First-principles data

Compound & Case & Theory & Remark & log10 of the forward rate constant from the adsorbed state (s⁻¹) at 250 °C \\
\hline
amorphous HfO2 with 6.7 OH per nm² & reaction O-[C3H7Cl2Si]* + HfCl4 → O-HfCl3* + [C3H7Cl2Si]Cl* at a full inhibitor layer of trichloro(propyl)silane (bound by Si(nPr)Cl3 + H* → SiC3H7Cl2* + HCl; 2.5 per nm²), less one molecule per cell,, 1.19 nm² cell, gas at 10 Pa & transition-state theory on rev-vdW-DF2//r²SCAN+rVV10 & not checked against measurements; an unconfirmed saddle; one patch of a glass that a learned potential made; with estimated vibrations & 0.4 \\
amorphous SiO$_2$ with 4.1×10¹⁴ OH/cm² & reaction Mo(CO)6 → Mo(CO)5* + CO at a full inhibitor layer of octylphosphonic acid (bound by OctPO3H2 + OH* → PC8H18O3* + H2O; 4.1 per nm²), less one molecule per cell,, 1.45 nm² periodic slab, gas held at 10 Pa & transition-state theory on rev-vdW-DF2//r²SCAN+rVV10 & not checked against measurements; an unconfirmed saddle; one patch of a glass that a learned potential made; the reference layer relaxed to a lower form; the slab has a lower form; with estimated vibrations & -8.1 \\
Ru (0001), bare & reaction Ru(tmm)(CO)3 → C7H5O3Ru* + H* (by C-H scission; Ru(tmm)(CO)3 = tricarbonyl(trimethylenemethane)ruthenium) at a full inhibitor layer of 1-octanethiol (bound by OctSH → C8H17S* + ½ H2; 5.7 per nm²), 1.57 nm² periodic slab, gas held at 10 Pa & transition-state theory on rev-vdW-DF2//r²SCAN+rVV10 & not checked against measurements; from a constrained structure, not a true saddle; the inhibitors move aside, over an unknown barrier; with estimated vibrations & -40.2 \\